Simulation summary

rev-vdW-DF2 predicts that orthorhombic lead selenide PbSe (Cmcm, no. 63) has a formation energy of -0.52 eV/atom. Experiment gives PbSe (NaCl type, Fm-3m) a formation enthalpy of -23.8 kcal/mol (298 K).
r2SCAN+rVV10 gives rhombohedral barium molybdenum arsenide BaMo₂As₂ (R3̄, no. 148) a formation energy of -0.66 eV/atom.
r2SCAN gives cubic intermetallic ReAl₄ (Im3̄m, no. 229) a formation energy of -0.12 eV/atom.
r2SCAN predicts that orthorhombic manganese sulfide MnS₂ (Pnnm, no. 58) has a formation energy of -0.69 eV/atom. In experiments on MnS2 (Pa-3), the formation enthalpy is -223.9 kJ/mol (298 K).
r2SCAN+rVV10 predicts that hexagonal cesium lithium tin arsenide Cs₃Li₂SnAs₃ (P6̄2m, no. 189) has a formation energy of -0.62 eV/atom.
r2SCAN+rVV10 gives tetragonal ZnAl₂SiP₄ (P4̄2m, no. 111) a formation energy of -0.53 eV/atom.
r2SCAN predicts that tetragonal CsSnIBr₂ (P4/mbm, no. 127) has a formation energy of -1.26 eV/atom.
r2SCAN gives MgRh3Al2 (P-3m1) a formation energy of -1.00 eV/atom.
PBE gives cubic intermetallic Ca₂AuBi (Fm3̄m, no. 225) a formation energy of -0.84 eV/atom.
r2SCAN+rVV10 gives tetragonal potassium silver beryllium fluoride KAgBeF₄ (I4̄, no. 82) a formation energy of -2.69 eV/atom.
r2SCAN+rVV10 predicts that monoclinic calcium lanthanum sulfide CaLa₂S₄ (Cc, no. 9) has a formation energy of -2.51 eV/atom.
r2SCAN gives rhombohedral potassium zinc gallium hydride K₂ZnGaH₂ (R3m, no. 160) a formation energy of -0.16 eV/atom.
r2SCAN predicts that orthorhombic molybdenum nickel silicide MoNiSi (Pnma, no. 62) has a formation energy of -0.48 eV/atom.
r2SCAN gives rhombohedral intermetallic AcPd₃ (R3̄m, no. 166) a formation energy of -0.75 eV/atom.
PBEsol gives orthorhombic KTaB₂O₆ (Pmc2₁, no. 26) a formation energy of -2.61 eV/atom.
r2SCAN+rVV10 predicts that tetragonal Pb₃O₂(OH)₂ (P4̄2₁c, no. 114) has a formation energy of -1.21 eV/atom.
r2SCAN gives tetragonal Fe2B (I4/mcm) a formation energy of -0.24 eV/atom. In experiments on it, the formation enthalpy is -17 kcal/mol (298 K).
r2SCAN+rVV10 predicts that tetragonal CeCl₂F₆ (I4̄2m, no. 121) has a formation energy of -2.34 eV/atom.
r2SCAN+rVV10 predicts that trigonal copper aluminum sulfide CuAlS₂ (P3̄m1, no. 164) has a formation energy of -0.81 eV/atom.
r2SCAN gives cubic lanthanum palladium sulfide LaPd₃S₄ (Pm3̄n, no. 223) a formation energy of -1.12 eV/atom.
r2SCAN gives orthorhombic rubidium barium beryllium iodide Rb₂BaBeI₆ (Cmc2₁, no. 36) a formation energy of -1.51 eV/atom.
r2SCAN gives orthorhombic Sc₄B₃C (Cmcm, no. 63) a formation energy of -0.65 eV/atom.
r2SCAN+rVV10 gives monoclinic sodium protactinium tantalum oxide NaPa₂TaO₈ (C2, no. 5) a formation energy of -3.41 eV/atom.
r2SCAN gives rhombohedral LiZnSi₂P (R3m, no. 160) a formation energy of -0.21 eV/atom.